Calculated properties

hcp Ru (10-13)[1-210] symmetrical tilt grain boundary containing P, substituting for Ru, 2.25 solute atoms per nm² by LAK + Landauer transport (remark: the same calculation in r2SCAN missed its lab check on pure metals' clean boundaries; may not be converged) -> excess specific resistance relative to the clean boundary 0.143 fΩ m², specific resistance 0.461 fΩ m², mean electron reflection probability 44.9 %, area-normalised Landauer conductance, G/A 0.9725 ×10¹⁵ S/m²
tungsten substituted for silicon at the (110) twin boundary in MnP-structured NiSi, 1.47 solute atoms per nm² by LAK + Landauer transport (remark: the same calculation in r2SCAN missed its lab check on pure metals' clean boundaries; may not be converged) -> excess specific resistance relative to the clean boundary 0.39 fΩ m², specific resistance 1.57 fΩ m², mean electron reflection probability 48.5 %, area-normalised Landauer conductance, G/A 0.3083 ×10¹⁵ S/m²
interstitial O at an asymmetric Σ75 (3 -4 0)/(2 -11 10) GB in fcc Ir, 52.2°, site ranked 3 of 132 from the most stable by a learned potential, 0.9 solute atoms per nm² by LAK + Landauer transport (remark: the same calculation in r2SCAN missed its lab check on pure metals' clean boundaries) -> excess specific resistance relative to the clean boundary 0.077 fΩ m², specific resistance 0.693 fΩ m², mean electron reflection probability for incidence from the (3 -4 0) grain 58.3 %, mean electron reflection probability for incidence from the (2 -11 10) grain 57.6 %, area-normalised Landauer conductance, G/A 0.8366 ×10¹⁵ S/m²
Ag at the Σ5 (210)[001] symmetric tilt grain boundary in fcc Rh, substituting for Rh, 1.24 solute atoms per nm² by r2SCAN + Landauer transport (remark: this method missed its lab check on pure metals' clean boundaries; may not be converged) -> excess specific resistance relative to the clean boundary 0.043 fΩ m², specific resistance 0.352 fΩ m², mean electron reflection probability 45.3 %, area-normalised Landauer conductance, G/A 1.288 ×10¹⁵ S/m²
Si at the Σ3 symmetric tilt GB (coherent twin, plane (112), axis [1-10]) in bcc Mo, substituting for Mo, 8.22 solute atoms per nm² by LAK + Landauer transport (remark: the same calculation in r2SCAN missed its lab check on pure metals' clean boundaries; may not be converged) -> excess specific resistance relative to the clean boundary 0.702 fΩ m², specific resistance 1.38 fΩ m², mean electron reflection probability 61.4 %, area-normalised Landauer conductance, G/A 0.4453 ×10¹⁵ S/m²
Mg at the Σ3 (112)[1-10] symmetric tilt grain boundary in fcc Cu, substituting for Cu, 3.19 solute atoms per nm² by PBEsol + Landauer transport (remark: the same calculation in r2SCAN missed its lab check on pure metals' clean boundaries; may not be converged) -> excess specific resistance relative to the clean boundary 0.045 fΩ m², specific resistance 0.149 fΩ m², mean electron reflection probability 14.4 %, area-normalised Landauer conductance, G/A 0.9659 ×10¹⁵ S/m²
substitutional S on Al sites at the Σ3 (111)[1-10] STGB in CsCl-structured RuAl, 1.62 solute atoms per nm² by PBEsol + Landauer transport (remark: the same calculation in r2SCAN missed its lab check on pure metals' clean boundaries; may not be converged) -> excess specific resistance relative to the clean boundary -0.13 fΩ m², specific resistance 1.37 fΩ m², mean electron reflection probability 65.4 %, area-normalised Landauer conductance, G/A 0.4784 ×10¹⁵ S/m²
S_Cu substitution at the (101)[010] STGB in θ-CuAl2, 1.08 solute atoms per nm² by LAK + Landauer transport (remark: the same calculation in r2SCAN missed its lab check on pure metals' clean boundaries; a lower structure of the clean boundary exists; may not be converged) -> excess specific resistance relative to the clean boundary 0.145 fΩ m², specific resistance 0.822 fΩ m², mean electron reflection probability 44.0 %, area-normalised Landauer conductance, G/A 0.5357 ×10¹⁵ S/m²